compound & symmetry & case & theory & remark & result \\
\hline
the reaction Mo(CO)(NO)* → Mo(NO)* + CO* on Mo(321) & - & - & harmonic transition-state theory on optB88-vdW//rev-vdW-DF2 & the same calculation in rev-vdW-DF2 missed its lab check on barriers; a ligand is bound by another atom than usual; a lower path, on which other bonds change too, may exist & 300 °C reverse rate constant per site at unit coverages, log10(k/s⁻¹) 8.6 \\
BaAu & Pnma & r2SCAN structure, axes b < c < a & LAK + Boltzmann transport with a constant mean free path & the same calculation in r2SCAN missed its lab check; the mean Hall coefficient's sign depends on the scattering that is assumed & weak-field ordinary Hall coefficient at 295 K with the magnetic field along the a axis -2.68 ×10⁻¹⁰ m³/C; low-field ordinary Hall constant at 295 K for a field applied along the b direction (positive if hole-like) -4.31 ×10⁻¹⁰ m³/C; ordinary part of the weak-field Hall coefficient at 295 K for H//c (R_H < 0 if electron-like) 0.570 ×10⁻¹⁰ m³/C; directional mean of the ordinary Hall coefficient for ω_cτ ≪ 1 at 295 K (R_H < 0 for electrons) -2.14 ×10⁻¹⁰ m³/C \\
F⁻ attack on a SiF₃-OSi(OH)₃ cluster representing SiO₂ with Si–O bond rupture in aqueous medium & - & 3 further explicit waters, etchant at 1 mol/L, associative path & r2SCAN-D4/SMD//B3LYP-D4 & this method missed its lab check & Gibbs free energy barrier at 25 °C (largest rise from the reactants or any preceding minimum) 31.6 kJ mol⁻¹; log10 of the Eyring rate constant per bond (s⁻¹) at 25 °C and 1 M etchant 7.3 \\
wz-ZnO & - & (0001) film at -2% biaxial strain & DFT-r2SCAN & not checked against measurements & lattice parameter a 3.171 Å; lattice constant c 5.316 Å \\
monoclinic gallium oxide & - & migration of the aluminum interstitial, path: the lowest for long-range travel along one line, charge +3 & DFT-r2SCAN & a rival form or path lies close; it may have changed its form; not checked against measurements & hopping barrier for (001) biaxial strain of -2% 0.972 eV \\
non-crystalline Al₂O₃ with 7.2 surface OH groups per square nanometer & - & reaction O-H* + InCp → O-In* + CpH (InCp = (cyclopentadienyl)indium), 1.11 nm² cell, gas at 10 Pa & transition-state theory on ωB97M-V//r2SCAN+rVV10 & not checked against measurements; one patch of a glass that a learned potential made; the slab has a lower form & E_a,des of the gaseous product at 250 °C (Arrhenius) 0.41 eV; log10 k in s⁻¹ for the product desorption step at 250 °C 12.3 \\
wurtzite aluminum nitride & - & hydrogen interstitial, net spin 1 μB at charge 0 and 0 μB at charge -1 & HISS & one charge is never the lowest (negative U); this method missed its lab check & E(0/-) - E_VBM 2.79 eV; E_CBM - E(0/-) 3.83 eV \\
amorphous SiC:H dielectric whose H atomic fraction is 42% (represented by Si₄₀C₄₄H₆₀) & - & reaction Si-Si + H2O → Si-OH + H-Si of one molecule with one Si-Si bond, at one 2.49 Å bond picked for a low product, with the attacked Si bonded to 1 H, 2 C and 1 Si, and the leaving Si to 3 C and 1 Si at angles of 98°, 107° and 135° to the bond & transition-state theory on r2SCAN+rVV10 & not checked against measurements; the glass is a bond-switching model; no tunnelling or back reaction & log₁₀ A (pre-exponential factor A in s⁻¹, with zero-point correction, 25 °C) 11.9; common logarithm of the rate constant in s⁻¹ at T = 400 °C, given a molecule neighboring the bond -2.4; log10(r/s⁻¹) for the per-bond rate r at 400 °C and an equilibrium gas pressure of 1 bar -7.9; log₁₀ A (pre-exponential factor A in s⁻¹, with zero-point correction, 400 °C) 11.9; common logarithm of the rate constant in s⁻¹ at T = 900 °C, given a molecule neighboring the bond 3.7; log10(r/s⁻¹) for the per-bond rate r at 900 °C and an equilibrium gas pressure of 1 bar -2.2 \\
C & Fd-3m & Co migration by the interstitial mechanism, path: the lowest for long-range travel, charge +1 & DFT-HSE06 & a rival form or path lies close; the same calculation in r2SCAN missed its lab check & migration volume ΔV_m = ∂E_m/∂P 1.7 Å3; dE_m/dε for in-plane biaxial strain, (001) plane (ε > 0 in tension, min. over orientations) -133 meV/%; strain derivative of the migration barrier for biaxial strain in the (001) plane (tensile positive), maximum over orientations -3 meV/%; minimum strain derivative of the migration barrier over orientations, uniaxial stress along [110] (tensile strain positive) -150 meV/%; upper limit over orientations of the slope of hopping barrier versus tensile strain, uniaxial loading along [110] 147 meV/% \\
amorphous Ga-Zn mixed oxide with a molar Ga-to-Zn ratio of 1:1 & - & O atom (neighbours Zn at 1.82 Å (which has 3 O), Zn at 1.86 Å (4 O), Zn at 1.97 Å (4 O); 3.28 Å from the defect) at an O vacancy (charge 0; the missing O was bonded to 2 Ga and 2 Zn; nearest metals Ga at 1.4 Å, Ga at 1.6 Å, Zn at 2.3 Å, Zn at 2.8 Å and Zn at 2.9 Å) & LAK ΔSCF on r2SCAN geometries & not checked against measurements; a learned potential made the glass & O 1s core-level shift (CLS) from the mean O binding energy in the pristine film -0.99 eV \\
a free-standing (011) film of 8 cation layers cut from polar orthorhombic (Pca21) Hf0.5Zr0.5O2 & - & polar axis c, Hf and Zr in alternate planes, with 1 × (3 O replaced by 2 N) on each face per 37 Å² cell & r2SCAN+rVV10 & not checked against measurements & mean cation–anion bond length in cation layer 7 (numbered from the positively polarized face) 2.154 Å; mean cation–anion bond length in cation layer 8 (numbered from the positively polarized face) 2.061 Å \\
gaseous MgMe2 & - & name: dimethylmagnesium & ωB97X-D3(BJ) & - & zero point energy (ZPE) 1.873 eV \\
clean (110)-oriented NiAl surface & - & Mg atom (bonded to 5 C, and to 2 Ni and Al of the surface) of intact adsorbed MgCp2, coverage 1.08 per nm² & RPBE ΔSCF on r2SCAN+rVV10 geometries & its lab check passed, but had no case like this; partly dissociated, with a bond stretched by over 18%; its calibration, in a metal, may not carry over & Mg 2p3/2 XPS peak position on a Fermi-referenced binding-energy scale calibrated with one measured line 50.37 eV \\
bare a-InGaZnO₄ surface & - & surface Ga atom (bonded to 3 O, and to F of the adsorbate; 1.2 Å below the adsorbate-free surface's top heavy atom) beside intact adsorbed WF6, coverage 0.86 per nm² & PBEsol ΔSCF on r2SCAN+rVV10 geometries & its lab check passed, but had no case like this; one small patch, and a learned potential made the glass; partly dissociated, with a bond stretched by over 18%; a bond of the surface opens & XPS chemical shift of Ga 2p3/2 from the substrate component 1.08 eV \\
reaction Al(N(CH3)2)2(CH3)* → Al(N(CH3)2)(CH3)* + N(CH3)2* on Al-terminated Al3Ta(110) & - & - & harmonic transition-state theory on r2SCAN+rVV10//rev-vdW-DF2 & the same calculation in rev-vdW-DF2 missed its lab check on barriers & decadic logarithm of the forward rate coefficient in s⁻¹ at 200 °C 3.5; decadic logarithm of the forward rate coefficient in s⁻¹ at 300 °C 5.2; decadic logarithm of the forward rate coefficient in s⁻¹ at 400 °C 6.4; 300 °C reverse rate constant per site at unit coverages, log10(k/s⁻¹) 6.7; log10 γ at 300 °C, γ = reaction probability per gas-surface collision 0.0 \\
gaseous TaF2(OH)3 & - & - & PBE0-D3(BJ) & - & shortest center-to-ligand Ta-F distance 1.871 Å; longest tantalum-fluorine distance from centre to ligand 1.918 Å; d_Ta-O (central atom-ligand bond) 1.889 Å; intrinsic atomic orbital (IAO) charge of the central Ta atom 2.07 e; Bader partial charge on the Ta centre 3.14 e \\
zinc-blende InP & F-43m & vacancy on In's site, charge -3, no free-carrier scattering & PBEsol (partly with r2SCAN force constants) + T-matrix and Boltzmann transport & the same calculation in r2SCAN missed its lab check on dopants that give free carriers; the defect's scattering is probably a little low; the change in the bonds probably reaches beyond the atoms calculated; rough, as it's largely extrapolated to long waves; from a small supercell, whose images affect the defect strongly; a lower structure may have been missed; this charge state may not be the stable one & lattice thermal conductivity at 300 K for a defect concentration of 1 × 10²¹ cm⁻³ 4.24 W/m·K \\
amorphous mixed oxide of indium, gallium and zinc in the atomic proportions 10:1:1 & - & In atom (bonded to 6 O; to 5 O without the defect; 3.35 Å from the defect) at an O vacancy (charge +2; the missing O was bonded to 3 In; nearest metals In at 1.7 Å, In at 2.3 Å, In at 2.4 Å, In at 3.1 Å and In at 3.3 Å) & LAK on r2SCAN geometries & such values missed their lab check, which had only other elements; a learned potential made the glass; includes a lasting rearrangement of the glass; the sign means little, as η is near 1 & C_Q(¹¹⁵In) -267 MHz \\
polar orthorhombic Hf₀.₅Zr₀.₅O₂ (space group 29) with cation-site Sc at 6.25% and compensating O vacancies on 1.56% of the O sublattice & - & (111) film at +2% biaxial strain, one quasi-random Hf15Zr15Sc2O63 cell, uniform polarization reversal with oxygen crossing the cation planes, through Pbcm & DFT (LDA) & the same calculation in r2SCAN+rVV10 missed its lab check; real films switch at far lower fields & intrinsic coercive field from the maximum slope of the switching path, forward 18.9 MV/cm; intrinsic coercive field from the maximum slope of the switching path, backward 18.9 MV/cm \\
bare Ru(0001) slab & - & reaction Ru(tmm)(CO)3 → C7H5O3Ru* + H* (by C-H scission; Ru(tmm)(CO)3 = tricarbonyl(trimethylenemethane)ruthenium) at a full inhibitor layer of 2,2,6,6-tetramethyl-3,5-heptanedione (enol) (bound by Hthd → C11H19O2* + ½ H2; 1.9 per nm²), 1.57 nm² cell & r2SCAN+rVV10 & an unconfirmed saddle; the inhibitors move aside, over an unknown barrier & net Bader charge of the reacting Ru atom at the TS 0.11 e; net Bader charge of the reacting C atom at the TS -0.37 e; net Bader charge of the reacting H atom at the TS -0.03 e \\
orthorhombic Pca2₁ ZrO₂ & - & (011) film at +2% biaxial strain, single domain, axis 1 the long one and 3 along the polarization as counted from fluorite & DFT-r2SCAN & not checked against measurements & C44 82 GPa; C55 61 GPa; C66 103 GPa \\
sinoite (disilicon dinitride oxide) & - & carbon–carbon complex (C_N–C_N), charge +2, C1 symmetry, atom: the other of the defect's two C, with 1 C and 2 Si as neighbours & DFT-r2SCAN & the structure may be metastable in r2SCAN & highest single-atom vibrational wavenumber with all other atoms frozen 1048 cm-1; Einstein wavenumber along the intermediate principal axis (all other atoms fixed) 809 cm-1; ν̃_E (softest axis, all other atoms fixed) 517 cm-1 \\
HF₂⁻ attack on cluster-modeled low-k organosilicate (Si(CH₃)(OH)₂-OSiH₃) in water with Si-O bond rupture & - & 3 further explicit waters, etchant at 1 mol/L, associative path & r2SCAN-D4/SMD//B3LYP-D4 & this method missed its lab check & Gibbs free energy of the reactant complex relative to the separated reactants at 25 °C 4.2 kJ mol⁻¹; first transition-state free energy with respect to infinitely separated reactants (silicon–fluorine bond formation and hydrogen transfer, 25 °C) 48.7 kJ mol⁻¹; free energy ΔG of the reaction intermediate referenced to infinitely separated reactants (adduct, 25 °C) 42.3 kJ mol⁻¹; ΔG‡ of the second TS (Si–O scission with H transfer, 25 °C) measured from the separated reactants 44.7 kJ mol⁻¹; free energy of the product complex with respect to the isolated reactants at 25 °C -0.4 kJ mol⁻¹ \\
gas-phase reaction CrO2Cl2 + NH3 → CrO2Cl(NH2) + HCl & - & - & PBE0-D3(BJ) & not checked against measurements & enthalpy change of the reaction at 298 K 20.9 kJ mol⁻¹; ΔS_rxn at 298 K and 1 bar -2 J/(mol K) \\
silicon dangling bond back-bonded to three carbon atoms near the interface of Al₂O₃ with the (0001) face of 4H-SiC & - & 0.9 Å into the 4H-SiC from interface 1, the Si face, (0001), of 4H-SiC against Al2O3, total charge +1, reaction: among the atoms of Si-H + H in a bond of the channel, a step that breaks C-H, Si-H and Al-O and forms O-H & r2SCAN + harmonic transition-state theory & one path at one site in one model; a more direct path may be much lower; only H's modes are counted; no tunnelling; not checked against measurements & H/D KIE for the forward step at 125 °C 2.6; H/D KIE for the forward step at 400 °C 1.9; KIE (k_H/k_D) of the reverse reaction at 125 °C 3.8; KIE (k_H/k_D) of the reverse reaction at 400 °C 2.3 \\
amorphous mixed oxide of indium, gallium and zinc in the atomic proportions 3:1:2 & - & O atom (bonded to 2 In and 1 Zn; to 3 In and 1 Zn without the defect; 2.50 Å from the defect) at an O vacancy (charge +2; the missing O was bonded to 2 In and 1 Ga; nearest metals In at 2.3 Å, In at 2.4 Å, Ga at 2.6 Å, Zn at 3.4 Å and Ga at 3.5 Å) & HSE06 on r2SCAN geometries & such values missed their lab check; a learned potential made the glass & C_Q(¹⁷O) 5.29 MHz \\
single P dopant replacing a host atom 2.2 Å under the Rh(111) surface & - & - & r2SCAN+rVV10 on rescaled rev-vdW-DF2 geometries & the same calculation in rev-vdW-DF2 missed its lab check on pure metals; the slab may have a lower magnetic state & substitutional impurity formation energy (μ_P set by gaseous PH₃ minus 3/2 H₂, μ_Rh by bulk solid Rh) -0.60 eV; ΔE_seg (this site minus the equivalent site at 4.3 Å depth) -0.37 eV \\
Pca2₁ Hf₀.₅Zr₀.₅O₂ with 3.12% Ce on the cation sites & - & stress-free, one quasi-random Zr16Hf15CeO64 cell & DFT (LDA) & - & lattice parameter a 5.206 Å; b-axis lattice parameter 5.012 Å; lattice constant c 5.029 Å \\
diamond cubic silicon & Fd3̄m & substitutional copper atom, charge +1, spin 1, about C3v symmetry, nucleus: Si with 4 Si at 2.35 to 2.36 Å, 5.94 Å from the atom with the most spin, mean of 6 alike & PBEsol on HSE06 geometries & the ground state is unsure & local spin population from Voronoi analysis 0.029 electrons \\
a 4-layer stack of MoS2 in AbA CaC AcA CaC stacking & - & sites lettered from the bottom, anions in capitals & r2SCAN+rVV10 & - & separation of the closest atomic planes of layers 1 and 2 (numbered bottom to top) 3.098 Å; separation of the closest atomic planes of layers 2 and 3 (numbered bottom to top) 3.110 Å; separation of the closest atomic planes of layers 3 and 4 (numbered bottom to top) 3.117 Å \\
single-layer MoS₂ with an amorphous Al₂O₃ overlayer & - & Al atom (bonded to 4 O at 1.72 to 1.79 Å; 5.6 Å into the amorphous Al2O3 from the interface) in a stack & PBEsol ΔSCF on HSE06+D3(BJ) geometries & atoms' shifts narrowly missed their lab check; one small model of the interface; the frozen core made Al's shifts 12% off in test molecules & ΔBE(Al 2p) vs. the amorphous Al₂O₃ interior mean -0.06 eV; initial-state component of the aluminum 2p chemical shift from the mean peak position inside the amorphous Al₂O₃ -0.13 eV; final-state term of ΔE_B(Al 2p) relative to the mean line inside the a-Al₂O₃ 0.07 eV \\
+2 charged peroxide defect (self-trapped holes) in amorphous indium gallium zinc oxide (In:Ga:Zn = 2:1:3) & - & charge +2, as a peroxide ion, with O bonded to Zn at 2.04 Å, Zn at 2.09 Å, Ga at 2.18 Å, and O bonded to Zn at 1.94 Å, Zn at 1.98 Å & DFT-r2SCAN & a learned potential made the glass; the holes would rather be in the valence band & O–O bond length 1.502 Å; highest harmonic wavenumber of the defect with the host atoms frozen 814 cm-1; mean atoms-in-molecules (AIM) charge of that oxygen -0.70 e \\